Simulation summary

Q: What does PBEsol give for rubidium iridium sulfide (RbIrS2) in R-3m?
A: The electron effective mass m* is 0.35 m₀.

Q: What does rVV10 give for AuAsO4 in C2/c (remark: doubtful: it relaxed to a cell whose proportions differ from the given one's by over 8%)?
A: The calculated Eg^dir is 1.940 eV.

Q: What does PBEsol give for hafnium tungsten boride (HfWB2) in Amm2 (remark: without LO-TO splitting)?
A: The highest phonon wavenumber at q = 0 (without LO–TO splitting) is 633 cm-1.

Task: estimate the PBEsol result for intermetallic Ca2YCu3 in P4/mmm (remark: without LO-TO splitting).
Answer: highest phonon wavenumber at q = 0 (without LO–TO splitting) 186 cm-1

Task: estimate the PET-OMAD-S (machine-learned potential) result for CaPbSn2Te4 in P2/m (remark: without LO-TO splitting).
Answer: highest phonon wavenumber at q = 0 (without LO–TO splitting) 167 cm-1

Q: What does HSE06 give for AlGe2Sb in I-42d?
A: The calculated Eg^dir is 0.931 eV and the directional harmonic mean hole mass ⟨1/mh*⟩⁻¹ is 0.104 m₀.

Task: estimate the r2SCAN result for wurtzite CdS in P63mc.
Answer: length of lattice vector a 4.164 angstrom, cell length c 6.766 angstrom, crystal density 4.723 g/cm^3, average nearest-neighbor distance ⟨dNN⟩ 2.544 angstrom and average nearest-neighbor distance around Cd (CN = 4) 2.546 angstrom
When CdS (P63mc) is measured, a = 4.14, c = 6.71 Å (wurtzite, 300 K) and the density is 4.82 g/cm³ (hexagonal, 298 K).

Task: estimate the Stillinger-Weber (force field) result for HgZnSeTe in Cc.
Answer: lowest optical phonon frequency at Γ (imaginary shown as negative) 62.78 cm-1

Task: estimate the PBEsol result for Li2SrSiO4 in I-42m.
Answer: ΔHf -2.76 eV/atom

Q: What does PBEsol give for calcium gold phosphide (Ca2AuP) in R3m?
A: The lowest optical phonon frequency at Γ (imaginary shown as negative) is 76.96 cm-1.

Q: What does HLE17 give for intermetallic MnCo2Ga3 in P4/mmm?
A: The density of electronic states g(E) within roughly 0.2 eV on either side of the Fermi level is 0.576 states/eV per atom, the spin polarisation of the electronic states near the Fermi level is -11.58 % and the largest single-site spin moment (m_max) is 3.540 Bohr magnetons.

Q: What does LDA give for hafnium niobium phosphide (HfNb3P4) in Pm-3m (remark: doubtful)?
A: The density of electronic states g(E) within roughly 0.2 eV on either side of the Fermi level is 0.738 states/eV per atom.

Q: What does PBEsol give for strontium lanthanum silicide (SrLaSi2) in Cmcm (remark: without LO-TO splitting)?
A: The highest phonon wavenumber at q = 0 (without LO–TO splitting) is 353 cm-1.

Task: estimate the r2SCAN result for intermetallic Ir2RhAl3 in Cmmm (remark: without LO-TO splitting).
Answer: highest phonon wavenumber at q = 0 (without LO–TO splitting) 367 cm-1

Q: What does r2SCAN give for Li2CaZnSb2 in P-4m2?
A: The V/N is 25.8 Å3/atom.

Task: estimate the PET-OMat-S (machine-learned potential) result for intermetallic Cs4BeBi2 in R-3m.
Answer: bulk modulus B 8 GPa